With LAK on r2SCAN geometries, we obtain for the 4H polytype of SiC (P6₃mc) with antimony substituted for 2.78% of its carbon atoms (1.3×10²¹ dopants per cm³) (neutral dopants periodically arranged on hexagonal sites (4 Si neighbors, symmetry 3m), undoped lattice constants from r2SCAN, SOC omitted) (remark: the same calculation in HSE06 missed its lab check; another form is close in energy, and other methods may prefer it) a conductivity effective mass along c (pristine host, rigid-band model, same electron density) of 0.707 m_e and a rigid-band optical mass m*_opt perpendicular to c of the undoped crystal at matched electron density of 0.387 m_e.
Calculations on Si3Ge in the P-4m2 structure with 3.12% substitution of Ge by Ga (3.8×10²⁰ cm⁻³) (non-SOC calculation, ordered alloy host at its undoped r2SCAN lattice constants, periodic neutral impurity array) with DFT-r2SCAN (remark: the same calculation in HSE06 missed its lab check) yield a c-axis optical effective mass of the pure host with the Fermi level rigidly shifted to give the same hole density of 0.322 m_e and a rigid-band in-plane (⊥ c) optical effective mass of the undoped host at the same hole density of 0.325 m_e.